formula & symmetry & system & theory & WF [eV] \\
\hline
W3Mo & P4/nmm & (100) surface, 9.4 Å film & DFT-HSE06 & 3.98 \\